DFT results

- HfZrTi₂O₈ (space group C222, No. 21), ε_biax = +3% in the (001) plane: PW91 calculated smallest direct gap 2.223 eV
- PbSnI6, sheet: GLLB-SC calculated smallest direct gap 1.814 eV
- luzonite-type Ga₃AlAs₄, at p = 4 GPa: hybrid DFT (HSE06) calculated smallest direct gap 2.041 eV; vs expt.: Ga0.75Al0.25As (alloy, F-43m): band gap 1.81 eV (film, 300 K, direct, reflectivity)
- InGa₂AlP₄ (space group Pm, No. 6), ε_biax = +1.5% in the (010) plane: HSE06@PBE calculated smallest direct gap 1.647 eV
- ScIn₃O₆ (space group R3, No. 146), +1.6% biaxial strain parallel to (0001), zero out-of-plane strain: PBE0 calculated smallest direct gap 4.086 eV
- Sc₃AlN₄ (space group R3̄m, No. 166), -1.5% uniaxial deformation along [112̄0], cell otherwise fixed: DFT (LDA) (remark: doubtful: the gap is so narrow that the bands may be crossed or inverted) calculated smallest direct gap 1.219 eV
- MgCdTe₂ (space group P3m1, No. 156), uniaxial strain ε = -1.5% along [112̄0]: PBE0@PBE calculated smallest direct gap 2.886 eV
- CaH2 (space group P42/mnm): DFT-PBE calculated smallest direct gap 2.810 eV
- SiGe₃C₄ (space group P4̄3m, No. 215), ε_biax = -1.5% in the (111) plane: GLLB-SC calculated smallest direct gap 2.741 eV
- Al₄Se₃S (space group P3m1, No. 156), -1.5% biaxial strain parallel to (0001), zero out-of-plane strain: hybrid DFT (HSE06) calculated smallest direct gap 3.149 eV
- In2GaAlN4 (space group Pm): hybrid DFT (HSE06) calculated smallest direct gap 1.787 eV
- InAl₅P₂As₄ (space group Pmm2, No. 25): GW (G₀W₀@PBE) calculated smallest direct gap 1.991 eV
- WMoO6 (space group P4mm), at 3 GPa: PBE0@PBE calculated smallest direct gap 2.429 eV
- O1-NiO2 (space group P-3m1), -0.5% biaxial strain in the (0001) plane: GW (G₀W₀@PBE) calculated smallest direct gap 1.789 eV
- NaO3Cl (space group P21/m): HSE06@PBE calculated smallest direct gap 6.813 eV
- PbHf₂SiO₈ (space group Pm, No. 6): WC calculated smallest direct gap 1.492 eV